* geminal-silanol-terminated α-quartz SiO$_2$(0001) (9.7 OH nm⁻²), etch step (*O)SiF3 + PF3(g) → *OPF2 + SiF4(g) (PF3 breaking the last Si-O back bond; once the site has reacted with 1 HF), A$_{cell}$ = 1.44 nm²: r2SCAN+rVV10 length of the new O-P bond in the product 1.58 Å